According to rev-vdW-DF2, an ordered monolayer of the amine C18H39N (R-NH2 → RNH2*, R = octadecyl) on (111) face of bare platinum (3.75 molecules per nm², 1 per cell) (remark: not checked against measurements) has a reaction energy per molecule (from the uncoated surface and the gas, negative if favourable) of -2.59 eV, a reaction energy per area (from the uncoated surface and the gas, negative if favourable) of -9.7 eV/nm² and a work function of the uncoated surface of 5.99 eV.
According to rev-vdW-DF2, an ordered monolayer of the amine C10H6F17N (R-NH2 → RNH2*, R = 1H,1H,2H,2H-perfluorodecyl) on bare ZnO(10$\bar{1}$0) in the wurtzite structure (2.98 molecules per nm², 1 per cell) (remark: not checked against measurements) has a reaction energy per molecule (from the uncoated surface and the gas, negative if favourable) of -2.15 eV and a reaction energy per area (from the uncoated surface and the gas, negative if favourable) of -6.4 eV/nm².
At the rev-vdW-DF2 level, an ordered monolayer of the alcohol C8H18O (R-OH → RO* + H*, R = octyl, H* on a surface anion) on clean AlN(10$\bar{1}$0) surface (2.59 molecules per nm², 2 per cell) (remark: not checked against measurements) shows a reaction energy per molecule (from the uncoated surface and the gas, negative if favourable) of -3.70 eV and a reaction energy per area (from the uncoated surface and the gas, negative if favourable) of -9.6 eV/nm².
According to BEEF-vdW on rev-vdW-DF2 geometries, an ordered monolayer of the carboxylic acid C13H10O2 (R-COOH → RCOO* + ½ H2, R = biphenyl-4-yl) on (100) face of bare copper (5.26 molecules per nm², 2 per cell) (remark: not checked against measurements) has a reaction energy per molecule (from the uncoated surface and the gas, negative if favourable) of -0.82 eV and a work function of the uncoated surface of 4.74 eV.